Q: What does LDA give for the monoclinic CsCuAs(010) surface [C2/m, #12] (4.1 Å thick layer)?
A: The surface energy γ is 0.7 J m-2.

Q: What does PBEsol give for the (110) surface of BeGeAs2 [I-42d] (15.3 Å film)?
A: The surface energy γ is 1.0 J m-2.

Q: What does MACE-MPA-0 (machine-learned potential) give for the tetragonal CrSnO4(100) surface [I-4m2, #119] (3.8 Å thick layer)?
A: The surface energy γ is 0.6 J m-2.

Task: estimate the GAM result for the monoclinic Ca4IrZn(001) surface [C2/c, #15] (8.2 Å thick layer) (remark: doubtful: it includes the strain energy of another functional's geometry).
Answer: surface energy γ 0.8 J m-2

Q: What does LDA give for the orthorhombic Mg2C3(100) surface [Pnnm, #58] (15.8 Å thick layer) (remark: doubtful: it includes the strain energy of another functional's geometry)?
A: The surface energy γ is 1.6 J m-2.

Q: What does r2SCAN give for the (110) surface of ZrAu [P4/nmm] (12.4 Å film)?
A: The surface energy γ is 1.5 J m-2.

Task: estimate the PBEsol result for the rhombohedral SnGe4SSe4(11-20) surface [R3m, #160] (3.9 Å thick layer).
Answer: surface energy γ 0.3 J m-2

Q: What does PET-OMat-S (machine-learned potential) give for the (010) surface of Au2Al [Cmc21] (13.3 Å film)?
A: The surface energy γ is 1.0 J m-2.

Q: What does LDA give for the (110) surface of Ba4SrZn5 [P4/mmm] (11.2 Å film)?
A: The surface energy γ is 0.8 J m-2.

Q: What does EAM (force field) give for the tetragonal Pt5Au(110) surface [P4/mmm, #123] (3.9 Å thick layer)?
A: The surface energy γ is 1.4 J m-2.

Q: What does PET-MAD-S 1.6 (machine-learned potential) give for the monoclinic Pd2AuCu2(001) surface [C2/m, #12] (12.9 Å thick layer)?
A: The surface energy γ is 1.7 J m-2.

Q: What does r2SCAN give for the rhombohedral In5N4P(11-20) surface [R3m, #160] (7.2 Å thick layer)?
A: The surface energy γ is 1.0 J m-2.

Q: What does r2SCAN give for the cubic AuBiAs(001) surface [P2_13, #198] (9.8 Å thick layer)?
A: The surface energy γ is 0.4 J m-2.

Task: estimate the r2SCAN+rVV10+SOC result for the (11-20) surface of CsScS2 [R3m] (5.7 Å film).
Answer: surface energy γ 0.7 J m-2

Q: What does vdW-DF3-opt2 give for the orthorhombic Cu2O(100) surface [Cmcm, #63] (7.4 Å thick layer) (remark: doubtful: it includes the strain energy of another functional's geometry)?
A: The surface energy γ is 0.5 J m-2.

Q: What does PET-OMat-S (machine-learned potential) give for the tetragonal HfCu2(110) surface [I4/mmm, #139] (6.9 Å thick layer)?
A: The surface energy γ is 1.5 J m-2.